Calculated properties

We ran PBEsol on the (010) face of Na2Cu2CrTe4 [No. 12] (5.9-Å-thick slab) and found that its surface energy per unit area is 0.49 J/m2.
When KLiCu2Br4 [No. 23] is calculated with PBEsol, the V/N is 26.8 Å³ per atom.
When a (110) film of ScAuZnAl (approx. thickness 9 Å, Cd instead of the outermost Zn) is calculated with PBEsol, the DOS within ~0.2 eV of EF is 0.420 states/eV per atom.
We ran PBEsol on a (10-10) film of Ca3IrAl3Si2 (film thickness ~12 Å, plane indexed on the ordered lattice, Sr replacing the outermost Ca atoms) and found that its DOS within ~0.2 eV of EF is 0.612 states/eV per atom.
We ran HSE06 on the (100) face of Ru3Ga2Al [No. 65] (6.3-Å-thick slab) and found that its work function φ is 4.78 eV.
We ran r²SCAN on La2Co2Pb3GeSi2 [No. 5] and found that its V/N is 21.8 Å³ per atom.
We ran PET-OMat-S (machine-learned potential) on MoRu [No. 5] and found that its E_form is 0.08 eV/atom.
When the (110) face of NbAu2Ag [No. 123] (8.1-Å-thick slab) is calculated with LDA, the DOS within ~0.2 eV of EF is 0.889 states/eV per atom.
When Sn3InGe11C3 [No. 1] (two widely spaced dopants) is calculated with PBEsol, the DOS within ~0.4 eV of EF is 0.144 states/eV per atom.
When the (001) face of Lu2TiO5 [No. 63] (5.1-Å-thick slab) is calculated with PBEsol, the valence band maximum below the vacuum level is 4.28 eV.
When MgSc2Ni [No. 123] is calculated with r²SCAN, the DOS within ~0.4 eV of EF is 0.705 states/eV per atom.
When the (100) face of Ti2TaW2Mo4 [No. 12] (6.4-Å-thick slab) is calculated with r2SCAN+SOC, the DOS within ~0.2 eV of EF is 0.874 states/eV per atom.
When boron incorporated on the carbon sublattice (B_C) (site 5 of 8) in Zr3Si5C8 [No. 156] (1 out of 24) is calculated with PBEsol, the total spin magnetic moment of the cell is 1 Bohr magnetons and the maximum atom-resolved spin moment is 0.293 Bohr magnetons.
We ran r²SCAN on zinc incorporated on the aluminum sublattice (Zn_Al) in In3Ga3Al2P8 [No. 16] (1 out of 4) and found that its ΔE_sub is 1.49 eV.
We ran vdW-DF2 on the (100) face of LuPb2 [No. 139] (11.5-Å-thick slab) and found that its calculated band gap is 0.00 eV.
We ran r²SCAN on aluminum incorporated on the silicon sublattice (Al_Si) (site 2 of 2) in LuSi2NbO8 [No. 82] (1 out of 8) and found that its lattice constant a is 4.737 Å, its cell length c is 10.53 Å, its average bond length at the dopant site (4 nearest neighbors) is 1.774 Å and its change in cell volume per atom is 0.552 %.
When Mn substituting for Fe (site 3 of 3) in Fe6CoPt [P4/mmm] (4.17% Mn) is calculated with PBEsol, the DOS within ~0.4 eV of EF is 0.831 states/eV per atom, the spin polarisation of the electronic states near the Fermi level is -27.47 %, the total spin magnetic moment of the cell is 72.57 Bohr magnetons and the maximum atom-resolved spin moment is 2.769 Bohr magnetons.
When Ba3Zn2Ge4 [No. 12] is calculated with PET-OMat-S (machine-learned potential), the E_form is -0.52 eV/atom.
We ran r2SCAN+rVV10 on Mg3ScNi4 [P4/mmm] and found that its E_form is -0.17 eV/atom.
When NiZnAs [P4/nmm] is calculated with LDA (remark: doubtful: it includes the strain energy of another functional's geometry), the E_form is -0.25 eV/atom.
When Na6LaLuAs4 [No. 12] is calculated with PET-OMAD-S (machine-learned potential), the E_form is -0.62 eV/atom.
When BaSrLaO3 [No. 15] is calculated with r²SCAN, the average distance between Ba and its 6 nearest neighbours is 2.751 Å and the average distance between Sr and its 6 nearest neighbours is 2.622 Å.
We ran HSE06 on Sn substituting for In (site 1 of 8) in In4P3Sb [P1] (1 in 16) (remark: doubtful: it includes the strain energy of another functional's geometry) and found that its ΔE_sub is 1.22 eV.
When NbW3Pt2Al6 [No. 160] is calculated with PBEsol, the DOS within ~0.4 eV of EF is 0.367 states/eV per atom, the GH is 124.6 GPa, the Young's modulus (Voigt–Reuss–Hill average) is 310.1 GPa, the highest phonon frequency at q = 0 for the cell used in the calculation is 589.4 cm^-1, the excess enthalpy over a mechanical mixture of R-3m W2PtAl3 and R-3m Nb2PtAl3 is -16.71 meV/atom and the Poisson's ratio νH in the Hill approximation is 0.244.